With r²SCAN, we obtain for Co$_{15}$IrPt$_{56}$ in P$\bar{3}$1m, #162 an incompressibility of 250 GPa.

With HSE06, we obtain for NaAu$_3$Zr$_2$O$_6$ in C2/m, #12 a calculated E$_g$ (direct) of 3.03 eV and a calculated E$_g$^SOC of 2.81 eV.

Calculations on Mg$_8$OsAu$_8$Sn$_{10}$ in I$\bar{4}$m2, #119 with PBEsol yield a magnetic moment of 0.0 μB/atom.

With r2SCAN+rVV10, we obtain for RbLiBa$_2$Th$_4$CO$_3$F$_{12}$ in Cmme, #67 a V/N of 15 Å³ per atom.

Calculations on a (112)-oriented surface of Mg$_2$Pt$_4$Si in P4/mmm, #123 with r²SCAN yield a workfunction of 4.8 eV.

Calculations on a (001)-oriented surface of Rb$_2$PdGeO$_4$ in P4$_2$/m, #84 with r²SCAN (remark: perhaps lowered by a distortion) yield a γ$_{surf}$ of 0.9 J/m^2.

Calculations on YW$_2$MoO$_8$ in P2/c, #13 with r2SCAN+U yield an E$_{form}$ of -2.5 eV per atom.

With r2SCAN+rVV10, we obtain for a (102)-oriented surface of Mg$_2$GeTe$_4$ in I$\bar{4}$, #82 a γ$_{surf}$ of 0.5 J/m^2.

With r²SCAN, we obtain for KSc$_4$Zr$_3$N$_8$ in R$\bar{3}$m, #166 an incompressibility of 180 GPa.

Calculations on NiTeO$_3$ in Pnma, #62 with HSE06 yield a calculated E$_g$ (direct) of 3.83 eV, a mass per unit volume of 6.68 g/cm³ and a signed distance to the hull of all other phases (positive above) of 58 meV atom⁻¹.

Calculations on TiSi$_2$As$_2$SeS in Pnma, #62 with r²SCAN yield a mass per unit volume of 3.72 g/cm³, a signed distance to the hull of all other phases (positive above) of 34 meV atom⁻¹ and a cohesion energy of 4.25 eV per atom.

Calculations on LiMgTiSbO$_6$ in R3, #146 (elements: metals) with r²SCAN yield a formation energy E$_f$ of the most favorable swap defect between two different elements of -0.10 eV.

With r²SCAN, we obtain for a (0001)-oriented surface of Mo$_6$Cd$_7$C$_4$O$_4$ in P$\bar{3}$m1, #164 a γ$_{surf}$ of 0.2 J/m^2.

Calculations on Cs2MgZnAs2 in P-4m2 with HSE06 yield a calculated band gap of 1.2 eV.

Calculations on Ni$_5$CuGe$_3$ in P6$_3$/mcm, #193 with r²SCAN yield a shear modulus of 55 GPa and an E of 151 GPa.

Calculations on Mg$_{14}$Sb$_9$ in R$\bar{3}$m, #166 with r2SCAN+rVV10 yield an E$_{form}$ of -0.3 eV per atom.

With r²SCAN, we obtain for YPd$_4$Cu in I4/mmm, #139 a V/N of 16 Å³ per atom.

With r²SCAN, we obtain for a (11$\bar{2}$0)-oriented surface of Au$_2$Al$_3$O$_6$ in P$\bar{6}$2m, #189 a γ$_{surf}$ of 1.0 J/m^2.

Calculations on the (010) surface of LaNbO4 in Cmc21 with r²SCAN yield a γ$_{surf}$ of 0.8 J/m^2.

With r²SCAN, we obtain for BaHf(BO$_3$)$_2$ in R$\bar{3}$c, #167 a magnetic moment of 0.0 μB/atom.

Calculations on Li$_3$MgNbO$_5$ in P$\bar{1}$, #2 with r²SCAN yield a self-trapping energy E$_{ST}$ for electrons of 0.74 eV, an electron polaron level below the CBM of 1.83 eV and an energy level below the CBM of an electron self-trapped on Nb of 1.83 eV.

Calculations on Ag$_2$SO$_2$ in P2$_1$3, #198 with r²SCAN yield an E$_{form}$ of -0.7 eV per atom.

With r²SCAN, we obtain for Ba$_2$SrMgTa$_2$O$_9$ in P$\bar{3}$m1, #164 an incompressibility of 149 GPa.

Calculations on Y3AmGe3 in R3c with r²SCAN yield a shear modulus of 38 GPa and an E of 95 GPa.